formula & system & theory & remark & result \\
\hline
gaseous Hf(NEt2)3 & name: tris(diethylamido)hafnium & r²SCAN-D4//ωB97X-D3(BJ) & not checked against measurements; more diffuse functions might bind the anion more & adiabatic EA -0.01 eV; anion vertical electron detachment energy (VEDE) 0.03 eV \\
gaseous TaO(NH2)3 & name: triamidooxotantalum & CCSD(T)//ωB97X-D3(BJ) & not checked against measurements; the ion is at best metastable; a dipole-bound anion wouldn't show in this basis & adiabatic EA -0.28 eV \\
gaseous GaS & name: gallium monosulfide & ωB97M-V//ωB97X-D3(BJ) & - & adiabatic EA 2.73 eV \\
gaseous CH3CH2CH2NH & - & ωB97M-V//ωB97X-D3(BJ) & not checked against measurements & adiabatic EA 0.58 eV \\
gaseous CH2CN & name: cyanomethyl radical & r²SCAN-D4//ωB97X-D3(BJ) & this method's mean absolute error is over its lab check's limit & adiabatic EA 1.38 eV \\
gaseous AlMe(OMe)2 & name: dimethoxo(methyl)aluminium & B2GP-PLYP-D3(BJ)//ωB97X-D3(BJ) & not checked against measurements; the ion is at best metastable & adiabatic EA -0.10 eV; anion vertical electron detachment energy (VEDE) 0.87 eV \\
gaseous SeH(iPr) & name: hydrido(isopropyl)selenium & r²SCAN-D4//ωB97X-D3(BJ) & not checked against measurements; the ion is at best metastable & EA (adiabatic, anion made up of loosely associated fragments) -0.03 eV \\
gaseous BH2(py) & name: dihydrido(pyridine)boron & ωB97M-V//ωB97X-D3(BJ) & not checked against measurements & adiabatic EA 0.42 eV \\